Relaxed structures from a DFT study of these cases:
- a Ga dangling bond (backed by three N) with added F near the interface of SiO2 on GaN(1-100)
- a Ga dangling bond (backed by three N) near the interface of SiO2 on GaN(1-100)

They can include metastable forms and reference structures, such as a clean host or a free molecule. Learned potentials proposed many of the starting structures, and made any amorphous part.

A periodic cell (FGa80H4N80O70Si35, charge +4, net moment 1 μB), relaxed in HSE06:
270
Lattice="12.7344 0 0 0 10.3688 0 -0.7418 0.9081 25.2844" pbc="T T T"
N 10.896 4.712 0.39
Ga 10.915 2.736 0.55
Ga 1.415 2.808 0.629
N 7.703 4.633 0.637
N 1.414 4.764 0.62
N 4.624 4.867 0.56
Ga 10.961 7.96 0.597
Ga 1.401 8.069 0.564
N 10.867 9.904 0.626
N 1.478 10.049 0.579
Ga 4.613 2.887 0.749
Ga 7.734 8.045 0.698
Ga 4.565 8.102 0.788
N 4.639 10.039 0.801
Ga 7.74 2.703 0.895
N 7.708 9.996 0.868
Ga 12.535 0.261 1.442
Ga 12.494 5.443 1.402
N 12.524 2.209 1.541
Ga 9.348 5.374 1.486
Ga 2.99 5.495 1.522
Ga 2.999 0.31 1.644
N 3 2.26 1.64
Ga 6.181 5.44 1.644
N 9.353 7.325 1.567
N 2.942 7.432 1.62
N 12.562 7.392 1.561
Ga 9.365 0.234 1.678
N 9.409 2.177 1.697
N 6.152 7.378 1.69
Ga 6.157 0.289 1.806
N 6.129 2.23 1.804
N 12.521 4.813 3.308
Ga 12.524 2.844 3.366
N 3.023 4.828 3.36
N 9.341 4.793 3.37
Ga 9.331 7.999 3.387
Ga 12.543 8.046 3.365
Ga 2.987 8.053 3.424
N 12.538 10 3.35
Ga 9.369 2.837 3.484
Ga 2.997 2.869 3.454
N 6.173 4.816 3.474
Ga 6.167 8.027 3.518
N 2.982 10.005 3.469
N 9.361 9.95 3.498
Ga 6.165 2.864 3.58
N 6.162 9.972 3.589
Ga 1.409 5.442 4.205
Ga 10.933 5.429 4.245
Ga 1.366 0.289 4.308
Ga 10.974 0.268 4.323
N 1.373 2.233 4.345
N 10.957 7.383 4.326
Ga 4.554 0.272 4.434
Ga 7.78 0.251 4.433
N 4.549 2.225 4.439
N 7.789 2.208 4.438
N 10.974 2.215 4.388
Ga 7.781 5.441 4.371
Ga 4.571 5.463 4.37
N 1.378 7.398 4.353
N 4.544 7.411 4.419
N 7.782 7.39 4.41
Ga 10.725 8.12 6.046
N 1.463 4.805 6.069
Ga 1.615 8.135 6.071
Ga 1.399 2.814 6.181
Ga 10.936 2.813 6.216
N 4.584 4.823 6.214
N 7.786 4.81 6.22
N 10.931 4.813 6.151
Ga 7.738 8.032 6.247
N 1.389 10.01 6.19
N 10.949 9.993 6.2
Ga 4.576 2.866 6.252
Ga 7.77 2.852 6.258
Ga 4.59 8.044 6.255
N 4.554 9.99 6.261
N 7.772 9.98 6.265
Ga -0.15 5.361 6.776
F -0.197 7.416 6.911
N -0.203 2.19 7.149
N 2.965 2.236 7.142
Ga 6.184 5.44 7.145
Ga 3.001 5.451 7.124
Ga -0.197 10.569 7.146
Ga 2.983 0.291 7.167
Ga 6.161 0.264 7.161
Ga 9.349 0.272 7.17
N 6.172 2.22 7.158
N 9.368 2.224 7.188
Ga 9.353 5.433 7.168
N 2.945 7.41 7.207
N 6.161 7.394 7.175
N 9.389 7.387 7.161
N 0.167 5.367 8.671
Ga 12.461 2.561 9.032
Ga 6.163 2.85 8.998
Ga 9.319 2.835 9.045
Ga 2.974 2.855 8.978
N 3.017 4.821 8.955
N 6.174 4.804 8.978
N 9.3 4.799 9.009
Ga 6.16 8.044 9.022
Ga 9.36 8.044 9.002
N -0.202 9.96 9.014
N 2.97 10.021 8.986
N 6.149 9.989 8.979
N 9.344 9.977 8.986
Ga 3.014 8.102 9.068
N 12.149 4.527 9.239
Ga -0.144 8.12 9.492
N 1.378 2.188 9.877
N 4.563 2.213 9.875
Ga 4.614 5.464 9.896
N 7.777 7.373 9.876
Ga 4.573 10.627 9.933
Ga 7.725 10.639 9.902
N 10.874 2.148 9.996
N 7.729 2.223 9.962
Ga 7.713 5.421 9.97
Ga 1.654 5.605 10.03
N 4.568 7.414 9.984
N 10.942 7.368 10.015
Ga 1.43 10.595 9.995
Ga 10.886 10.58 9.974
Ga 10.657 5.457 10.172
N 1.502 7.501 10.182
Ga 1.366 2.893 11.673
Ga 4.55 2.867 11.692
N 4.545 4.829 11.689
N 1.35 4.862 11.719
Ga 7.763 8.047 11.682
N 4.525 9.977 11.733
N 7.716 9.988 11.686
Ga 7.693 2.843 11.844
N 7.767 4.788 11.815
N 10.939 9.949 11.774
N 1.375 9.964 11.805
Ga 10.915 2.841 11.853
N 10.849 4.795 11.921
Ga 4.579 8.047 11.881
Ga 10.929 8.019 11.914
Ga 1.457 8.076 12.213
N 2.943 2.252 12.531
N -0.171 2.171 12.63
N 6.242 7.343 12.627
Ga 9.296 10.593 12.646
N 6.077 2.151 12.728
N 9.309 2.151 12.678
Ga 2.996 5.429 12.721
Ga 6.128 5.393 12.691
N 9.29 7.421 12.703
Ga 6.127 10.56 12.695
Ga -0.223 5.39 12.804
Ga -0.212 10.578 12.753
Ga 2.976 10.653 12.757
Ga 9.272 5.442 12.929
N -0.24 7.336 12.96
N 3.104 7.386 13.147
H 9.324 2.421 13.663
Si 2.888 2.863 14.196
O 2.855 4.447 14.186
O 5.966 4.41 14.193
O 6.08 9.538 14.194
O 9.139 9.783 14.227
H 2.901 10.268 14.226
Si 0.034 2.769 14.287
O -0.159 4.351 14.272
Si 6.359 7.972 14.29
Si 9.192 8.194 14.322
O -0.211 9.612 14.295
Si 5.754 2.839 14.354
Si 12.143 8.089 14.594
O 9.413 5.022 14.661
O 1.503 2.278 14.786
O 4.27 2.348 14.825
O 7.807 7.604 14.928
O 11.625 1.935 15.047
O 5.206 7.06 14.95
Si 3.642 7.491 14.958
O 10.592 7.77 14.967
O 6.693 2.147 15.421
O 3.718 8.93 15.713
O 0.151 7.381 15.812
O 2.839 6.455 15.878
Si 9.326 4.689 16.238
Si 11.346 2.276 16.611
O 10.361 3.519 16.622
O 7.871 4.111 16.583
Si 7.255 2.661 16.85
O 8.229 1.436 17.151
O 0.026 2.701 17.242
O 9.604 5.871 17.286
Si 3.902 9.176 17.331
O 10.762 1.003 17.398
Si 0.094 7.592 17.442
Si 2.782 6.418 17.52
O 0.393 9.17 17.608
O 2.792 10.302 17.662
O 1.246 6.593 17.98
O 3.629 7.715 17.987
O 5.289 9.632 18.046
O 6.243 2.881 18.062
Si 9.351 1.03 18.196
O 3.427 5.097 18.177
O 11.471 7.291 18.233
Si 1.435 10.012 18.496
Si 10.116 6.529 18.663
Si 0.42 2.521 18.799
O 9.04 9.968 18.789
O 0.821 0.993 19.073
O 1.607 3.512 19.115
O 8.929 7.471 19.203
O 9.396 2.175 19.34
Si 3.089 4.002 19.333
O 4.104 2.76 19.367
Si 5.688 2.525 19.521
Si 5.637 9.836 19.642
O 11.917 2.941 19.722
O 1.831 9.041 19.699
O 6.021 1.008 19.908
O 10.441 5.565 19.946
Si 8.556 8.882 19.86
O 6.949 8.979 20.089
Si 10.596 2.359 20.411
O 4.33 9.518 20.567
O 6.331 3.433 20.717
O 3.172 4.631 20.816
Si 2.915 8.765 20.83
O 3.262 7.205 20.879
O 10.94 0.89 20.955
O 8.173 5.289 21.201
O 5.503 5.875 21.177
O 9.429 9.098 21.229
Si 9.777 5.027 21.317
O 10.088 3.45 21.488
Si 6.672 4.793 21.486
Si 3.901 5.884 21.452
O 12.067 8.949 21.784
Si 10.735 9.893 21.775
O 2.088 9.112 22.167
O 10.356 5.718 22.711
Si 0.599 9.254 22.772
O 6.614 4.719 23.146
O 3.579 5.8 23.07
O 0.327 10.838 23.112
O 10.549 10.409 23.302
O 2.646 0.904 23.825
O 8.222 10.993 23.822
O 8.295 6.666 23.925
O 5.447 11.064 23.866
O 5.716 6.952 23.994
Si 9.916 6.47 24.062
H 5.993 7.9 24.109
O 0.589 8.394 24.148
Si 9.759 1.03 24.247
Si 1.108 1.291 24.216
Si 6.982 5.833 24.204
O 10.075 2.596 24.345
O 0.793 2.85 24.331
Si 4.013 6.651 24.321
O 10.489 7.916 24.353
Si 6.878 1.182 24.497
Si 4.049 1.314 24.456
O 4.123 2.905 24.507
O 3.606 8.164 24.474
O 6.997 2.751 24.616
H 0.689 6.013 24.938

A periodic cell (Ga80H4N80O70Si35), relaxed in r2SCAN:
269
Lattice="12.7344 0 0 0 10.3688 0 -0.7418 0.9081 25.2844" pbc="T T T"
N 10.889 4.704 0.377
Ga 10.907 2.732 0.566
N 1.409 4.748 0.617
N 4.592 4.845 0.595
Ga 10.929 7.938 0.61
Ga 1.403 8.045 0.58
N 10.853 9.893 0.626
N 1.473 10.033 0.575
Ga 1.413 2.795 0.651
N 7.7 4.608 0.66
Ga 7.731 8.021 0.663
Ga 4.603 2.887 0.782
Ga 4.564 8.069 0.785
N 4.633 10.021 0.809
Ga 7.734 2.701 0.928
N 7.701 9.99 0.885
Ga 12.487 5.423 1.402
Ga 12.526 0.238 1.464
N 12.518 2.187 1.537
Ga 9.321 5.366 1.491
Ga 2.987 5.485 1.538
N 12.55 7.373 1.533
Ga 6.173 5.429 1.641
N 9.334 7.314 1.582
N 2.933 7.425 1.641
Ga 9.35 0.214 1.704
Ga 2.994 0.284 1.669
N 2.988 2.233 1.655
N 9.41 2.156 1.703
N 6.165 7.373 1.677
Ga 6.154 0.27 1.828
N 6.117 2.21 1.824
N 12.508 4.782 3.276
N 12.532 9.966 3.341
Ga 12.516 2.817 3.376
N 3.011 4.801 3.363
N 9.315 4.765 3.354
Ga 9.334 7.98 3.421
Ga 12.534 8.002 3.361
Ga 2.976 2.847 3.476
Ga 9.372 2.815 3.499
N 6.155 4.806 3.487
Ga 2.962 8.035 3.468
Ga 6.161 8.001 3.522
N 9.351 9.934 3.508
N 2.975 9.989 3.48
Ga 6.153 2.856 3.601
N 6.153 9.953 3.604
Ga 1.394 5.425 4.208
Ga 10.911 5.415 4.22
Ga 1.351 0.242 4.345
N 1.358 2.195 4.346
N 1.37 7.378 4.331
N 10.944 7.365 4.298
Ga 7.775 0.232 4.449
Ga 10.973 0.217 4.355
N 7.781 2.192 4.443
N 10.971 2.173 4.383
Ga 4.546 5.444 4.395
Ga 7.771 5.424 4.383
N 4.538 7.391 4.42
N 7.772 7.369 4.413
Ga 4.542 0.253 4.454
N 4.538 2.209 4.452
N 1.399 4.779 6.043
N 10.907 4.777 6.071
Ga 1.358 2.833 6.183
Ga 10.955 2.827 6.208
N 4.535 4.814 6.244
N 7.779 4.801 6.235
Ga 1.265 8 6.191
Ga 11.057 7.99 6.161
N 1.354 9.968 6.194
N 10.972 9.955 6.206
Ga 7.778 2.842 6.269
Ga 4.544 2.856 6.271
Ga 4.519 8.019 6.268
Ga 7.789 8.011 6.256
N 4.541 9.971 6.272
N 7.771 9.964 6.274
Ga 12.52 5.663 6.626
N 2.936 2.199 7.138
Ga 6.161 5.435 7.143
Ga 9.404 5.437 7.149
Ga 2.888 5.452 7.139
N 9.443 7.39 7.147
N -0.209 2.212 7.169
N 6.164 2.204 7.153
N 9.377 2.197 7.173
N 2.88 7.406 7.196
N 6.152 7.388 7.158
Ga -0.201 10.589 7.178
Ga 2.936 10.602 7.159
Ga 6.153 10.611 7.157
Ga 9.381 10.599 7.152
N -0.074 6.088 8.362
Ga 2.946 2.834 8.969
Ga 6.168 2.843 8.986
Ga 9.367 2.834 9.02
Ga -0.216 2.911 8.981
N 2.939 4.796 8.977
N 6.17 4.796 8.986
N 9.373 4.79 8.999
Ga 6.148 8.024 9.003
Ga 9.397 8.026 9
N -0.197 9.834 8.987
N 2.946 9.979 8.995
N 6.149 9.976 8.981
N 9.37 9.983 8.991
Ga 2.937 8.031 9.082
N -0.22 4.908 9.305
Ga -0.163 7.83 9.258
N 1.35 2.182 9.875
N 4.562 2.192 9.86
N 7.753 2.217 9.94
Ga 4.56 5.446 9.873
Ga 7.768 5.415 9.925
N 7.771 7.369 9.857
Ga 4.548 10.598 9.906
Ga 7.747 10.628 9.874
Ga 10.972 10.587 9.922
N 10.965 2.209 9.952
N 4.557 7.396 9.974
Ga 1.363 10.557 9.955
Ga 10.843 5.439 10.102
Ga 1.468 5.483 10.057
N 10.876 7.384 10.096
N 1.494 7.418 10.267
Ga 1.384 2.867 11.67
Ga 4.553 2.857 11.661
N 4.555 4.817 11.685
Ga 7.777 8.033 11.657
N 4.528 9.96 11.725
N 7.726 9.98 11.673
Ga 7.719 2.845 11.801
Ga 10.946 2.847 11.813
N 1.393 4.82 11.846
N 7.788 4.789 11.792
N 1.378 9.962 11.803
N 10.951 9.981 11.762
N 10.879 4.788 11.922
Ga 4.573 8.025 11.854
Ga 10.934 8.036 11.878
Ga 1.441 8.043 12.132
N 2.968 2.236 12.542
Ga 6.148 5.384 12.65
N 6.25 7.339 12.629
Ga 9.314 10.597 12.613
N 6.097 2.145 12.7
N -0.156 2.165 12.65
N 9.328 2.155 12.652
Ga 3.01 5.415 12.74
N 9.293 7.432 12.72
Ga 6.133 10.549 12.658
Ga -0.204 10.569 12.742
Ga 2.972 10.629 12.735
Ga -0.213 5.375 12.827
Ga 9.31 5.447 12.875
N -0.248 7.333 12.978
N 3.117 7.38 13.169
H 9.34 2.438 13.634
Si 2.934 2.853 14.197
O 2.974 4.44 14.239
O 6.007 4.408 14.178
O 6.079 9.549 14.188
O 9.15 9.803 14.218
H 2.911 10.278 14.208
Si 0.056 2.768 14.287
Si 5.787 2.832 14.312
O -0.177 4.348 14.334
Si 6.365 7.978 14.279
Si 9.196 8.207 14.314
O -0.23 9.628 14.317
O 9.386 5.023 14.641
Si 12.137 8.091 14.573
O 1.535 2.303 14.807
O 4.32 2.315 14.829
Si 3.643 7.494 14.933
O 5.218 7.084 14.986
O 7.809 7.635 14.953
O 10.586 7.785 15.001
O 11.666 1.911 15.072
O 6.756 2.157 15.378
O 3.699 8.935 15.717
O 0.153 7.386 15.809
O 2.846 6.471 15.893
Si 9.327 4.695 16.21
Si 11.355 2.28 16.609
O 10.348 3.508 16.607
O 7.878 4.127 16.625
Si 7.261 2.664 16.824
O 8.228 1.436 17.155
O 0.016 2.728 17.275
O 9.637 5.874 17.265
Si 3.903 9.188 17.32
O 10.773 1.014 17.424
Si 0.095 7.613 17.424
Si 2.785 6.439 17.526
O 0.396 9.197 17.593
O 2.802 10.323 17.683
O 6.205 2.851 18.012
O 1.246 6.619 17.991
O 3.634 7.735 18.007
O 5.298 9.65 18.027
Si 9.353 1.051 18.205
O 3.421 5.115 18.198
O 11.475 7.324 18.237
Si 1.436 10.021 18.501
Si 10.123 6.539 18.647
Si 0.411 2.532 18.826
O 9.041 9.996 18.819
O 0.819 1 19.092
O 1.602 3.522 19.135
O 8.926 7.487 19.169
O 9.385 2.219 19.329
O 4.096 2.766 19.364
Si 3.087 4.018 19.354
Si 5.687 2.535 19.499
Si 5.63 9.843 19.631
O 1.815 9.031 19.693
O 11.915 2.945 19.764
O 6.021 1.017 19.899
O 10.444 5.577 19.933
Si 8.552 8.883 19.863
O 6.94 8.978 20.073
Si 10.569 2.378 20.427
O 4.312 9.523 20.539
O 6.347 3.458 20.664
O 3.161 4.626 20.84
Si 2.905 8.751 20.828
O 10.885 0.892 20.945
O 3.254 7.193 20.852
O 8.155 5.329 21.135
O 5.473 5.866 21.201
O 9.421 9.077 21.235
Si 9.752 5.061 21.313
O 10.052 3.475 21.488
Si 6.669 4.803 21.498
Si 3.873 5.886 21.509
O 12.063 8.97 21.762
Si 10.717 9.895 21.79
O 2.075 9.111 22.157
O 10.351 5.751 22.685
Si 0.588 9.27 22.777
O 6.669 4.666 23.123
O 3.472 5.819 23.087
O 0.331 10.861 23.091
O 10.547 10.422 23.304
O 2.645 0.894 23.822
O 8.22 11.045 23.803
O 8.261 6.586 23.904
O 5.439 11.083 23.865
Si 9.868 6.461 24.066
O 5.637 6.83 24.086
O 0.541 8.409 24.14
Si 1.107 1.286 24.233
Si 6.886 5.839 24.21
Si 9.753 1.038 24.267
O 10.1 2.603 24.338
O 0.795 2.849 24.333
Si 4.05 6.64 24.339
O 10.42 7.927 24.326
H 7.02 8.738 24.439
Si 6.871 1.178 24.525
Si 4.043 1.31 24.481
O 4.09 2.906 24.524
O 3.494 8.122 24.497
O 6.971 2.751 24.645
H 0.704 5.988 24.933
